Simulation summary

Within G0W0@ωB97X-D3(BJ)//ωB97X-D3(BJ), gaseous Sn(allyl)2 (name: bis(allyl)tin) is found to have an ionization energy of occupied level 1, counted from the highest, degenerate levels grouped of 7.8 eV.

gaseous Zr(NMe2)3(SMe) (name: tris(dimethylamido)(methanethiolato)zirconium) was studied in G0W0@ωB97X-D3(BJ)//ωB97X-D3(BJ) (remark: not checked against measurements), where its ionization energy of occupied level 1, counted from the highest, degenerate levels grouped equals 8.0 eV, its ionization energy of occupied level 2, counted from the highest, degenerate levels grouped equals 8.2 eV, its ionization energy of occupied level 3, counted from the highest, degenerate levels grouped equals 8.5 eV, its ionization energy of occupied level 4, counted from the highest, degenerate levels grouped equals 8.7 eV, its ionization energy of occupied level 5, counted from the highest, degenerate levels grouped equals 9.1 eV and its ionization energy of occupied level 6, counted from the highest, degenerate levels grouped equals 10.9 eV.

Within G0W0@ωB97X-D3(BJ)//ωB97X-D3(BJ), gaseous BMe2Ph (name: dimethyl(phenyl)borane) is found to have an ionization energy of occupied level 1, counted from the highest, degenerate levels grouped of 9.2 eV, an ionization energy of occupied level 2, counted from the highest, degenerate levels grouped of 11.0 eV, an ionization energy of occupied level 3, counted from the highest, degenerate levels grouped of 12.3 eV, an ionization energy of occupied level 4, counted from the highest, degenerate levels grouped of 12.9 eV, an ionization energy of occupied level 5, counted from the highest, degenerate levels grouped of 13.0 eV and an ionization energy of occupied level 6, counted from the highest, degenerate levels grouped of 13.5 eV.

Within G0W0@ωB97X-D3(BJ)//ωB97X-D3(BJ), gaseous SiI (name: iodosilylidyne radical) (remark: not checked against measurements) is found to have an ionization energy of occupied level 1, counted from the highest, degenerate levels grouped of 7.4 eV, an ionization energy of occupied level 2, counted from the highest, degenerate levels grouped of 10.2 eV, an ionization energy of occupied level 3, counted from the highest, degenerate levels grouped of 10.6 eV, an ionization energy of occupied level 4, counted from the highest, degenerate levels grouped of 10.7 eV, an ionization energy of occupied level 5, counted from the highest, degenerate levels grouped of 14.7 eV and an ionization energy of occupied level 6, counted from the highest, degenerate levels grouped of 15.5 eV.

Within G0W0@ωB97X-D3(BJ)//ωB97X-D3(BJ), gaseous NiS (name: nickel monosulfide) (remark: not checked against measurements) is found to have an ionization energy of occupied level 1, counted from the highest, degenerate levels grouped of 8.9 eV, an ionization energy of occupied level 2, counted from the highest, degenerate levels grouped of 9.0 eV, an ionization energy of occupied level 3, counted from the highest, degenerate levels grouped of 9.1 eV, an ionization energy of occupied level 4, counted from the highest, degenerate levels grouped of 9.2 eV, an ionization energy of occupied level 5, counted from the highest, degenerate levels grouped of 9.3 eV and an ionization energy of occupied level 6, counted from the highest, degenerate levels grouped of 9.4 eV.

gaseous BMe2F (name: fluorodimethylborane) was studied in G0W0@ωB97X-D3(BJ)//ωB97X-D3(BJ), where its ionization energy of occupied level 1, counted from the highest, degenerate levels grouped equals 11.5 eV, its ionization energy of occupied level 2, counted from the highest, degenerate levels grouped equals 13.8 eV, its ionization energy of occupied level 3, counted from the highest, degenerate levels grouped equals 14.1 eV, its ionization energy of occupied level 4, counted from the highest, degenerate levels grouped equals 14.4 eV, its ionization energy of occupied level 5, counted from the highest, degenerate levels grouped equals 15.2 eV and its ionization energy of occupied level 6, counted from the highest, degenerate levels grouped equals 16.2 eV.

gaseous TaEtCl2 (name: dichloro(ethyl)tantalum) was studied in G0W0@ωB97X-D3(BJ)//ωB97X-D3(BJ) (remark: not checked against measurements; a ground state's spin is unsure), where its ionization energy of occupied level 1, counted from the highest, degenerate levels grouped equals 7.3 eV, its ionization energy of occupied level 2, counted from the highest, degenerate levels grouped equals 8.2 eV, its ionization energy of occupied level 3, counted from the highest, degenerate levels grouped equals 9.9 eV, its ionization energy of occupied level 4, counted from the highest, degenerate levels grouped equals 10.2 eV, its ionization energy of occupied level 5, counted from the highest, degenerate levels grouped equals 12.2 eV and its ionization energy of occupied level 6, counted from the highest, degenerate levels grouped equals 12.5 eV.

Within G0W0@ωB97X-D3(BJ)//ωB97X-D3(BJ), gaseous SnMeF3 (name: trifluoro(methyl)tin) is found to have an ionization energy of occupied level 1, counted from the highest, degenerate levels grouped of 13.0 eV.

gaseous Cu(acac)(NMe3) (name: (acetylacetonato)(trimethylamine)copper) was studied in G0W0@ωB97X-D3(BJ)//ωB97X-D3(BJ) (remark: not checked against measurements), where its ionization energy of occupied level 1, counted from the highest, degenerate levels grouped equals 6.8 eV, its ionization energy of occupied level 2, counted from the highest, degenerate levels grouped equals 7.7 eV, its ionization energy of occupied level 3, counted from the highest, degenerate levels grouped equals 8.1 eV, its ionization energy of occupied level 4, counted from the highest, degenerate levels grouped equals 8.3 eV, its ionization energy of occupied level 5, counted from the highest, degenerate levels grouped equals 8.5 eV and its ionization energy of occupied level 6, counted from the highest, degenerate levels grouped equals 9.6 eV.

gaseous NbF5(NHMe2) (name: (dimethylamine)pentafluoroniobium) was studied in G0W0@ωB97X-D3(BJ)//ωB97X-D3(BJ) (remark: not checked against measurements), where its ionization energy of occupied level 1, counted from the highest, degenerate levels grouped equals 12.0 eV, its ionization energy of occupied level 2, counted from the highest, degenerate levels grouped equals 14.0 eV, its ionization energy of occupied level 3, counted from the highest, degenerate levels grouped equals 14.3 eV, its ionization energy of occupied level 4, counted from the highest, degenerate levels grouped equals 14.4 eV, its ionization energy of occupied level 5, counted from the highest, degenerate levels grouped equals 14.6 eV and its ionization energy of occupied level 6, counted from the highest, degenerate levels grouped equals 15.0 eV.

Within G0W0@ωB97X-D3(BJ)//ωB97X-D3(BJ), gaseous SiCl3Br (name: bromotrichlorosilane) is found to have an ionization energy of occupied level 1, counted from the highest, degenerate levels grouped of 11.5 eV, an ionization energy of occupied level 2, counted from the highest, degenerate levels grouped of 12.2 eV, an ionization energy of occupied level 3, counted from the highest, degenerate levels grouped of 12.7 eV, an ionization energy of occupied level 4, counted from the highest, degenerate levels grouped of 13.3 eV, an ionization energy of occupied level 5, counted from the highest, degenerate levels grouped of 14.8 eV and an ionization energy of occupied level 6, counted from the highest, degenerate levels grouped of 15.2 eV.

gaseous SiF2ClBr (name: bromochlorodifluorosilane) was studied in G0W0@ωB97X-D3(BJ)//ωB97X-D3(BJ), where its ionization energy of occupied level 1, counted from the highest, degenerate levels grouped equals 11.9 eV, its ionization energy of occupied level 2, counted from the highest, degenerate levels grouped equals 13.2 eV, its ionization energy of occupied level 3, counted from the highest, degenerate levels grouped equals 13.3 eV, its ionization energy of occupied level 4, counted from the highest, degenerate levels grouped equals 14.0 eV, its ionization energy of occupied level 5, counted from the highest, degenerate levels grouped equals 15.8 eV and its ionization energy of occupied level 6, counted from the highest, degenerate levels grouped equals 16.3 eV.

Within G0W0@ωB97X-D3(BJ)//ωB97X-D3(BJ), gaseous CaCl2 (name: calcium dichloride) is found to have an ionization energy of occupied level 1, counted from the highest, degenerate levels grouped of 11.2 eV.

gaseous TeF5 (name: tellurium pentafluoride) was studied in G0W0@ωB97X-D3(BJ)//ωB97X-D3(BJ) (remark: not checked against measurements), where its ionization energy of occupied level 1, counted from the highest, degenerate levels grouped equals 12.1 eV, its ionization energy of occupied level 2, counted from the highest, degenerate levels grouped equals 15.6 eV, its ionization energy of occupied level 3, counted from the highest, degenerate levels grouped equals 16.0 eV, its ionization energy of occupied level 4, counted from the highest, degenerate levels grouped equals 16.3 eV, its ionization energy of occupied level 5, counted from the highest, degenerate levels grouped equals 16.7 eV and its ionization energy of occupied level 6, counted from the highest, degenerate levels grouped equals 17.2 eV.

gaseous VH (name: vanadium monohydride) was studied in G0W0@ωB97X-D3(BJ)//ωB97X-D3(BJ) (remark: not checked against measurements), where its ionization energy of occupied level 1, counted from the highest, degenerate levels grouped equals 6.9 eV, its ionization energy of occupied level 2, counted from the highest, degenerate levels grouped equals 8.1 eV, its ionization energy of occupied level 3, counted from the highest, degenerate levels grouped equals 8.7 eV, its ionization energy of occupied level 4, counted from the highest, degenerate levels grouped equals 9.3 eV and its ionization energy of occupied level 5, counted from the highest, degenerate levels grouped equals 9.8 eV.

gaseous SiF(NH2) (name: amidofluorosilicon) was studied in G0W0@ωB97X-D3(BJ)//ωB97X-D3(BJ), where its ionization energy of occupied level 1, counted from the highest, degenerate levels grouped equals 9.8 eV, its ionization energy of occupied level 2, counted from the highest, degenerate levels grouped equals 11.2 eV, its ionization energy of occupied level 3, counted from the highest, degenerate levels grouped equals 15.0 eV, its ionization energy of occupied level 4, counted from the highest, degenerate levels grouped equals 15.5 eV, its ionization energy of occupied level 5, counted from the highest, degenerate levels grouped equals 16.2 eV and its ionization energy of occupied level 6, counted from the highest, degenerate levels grouped equals 17.6 eV.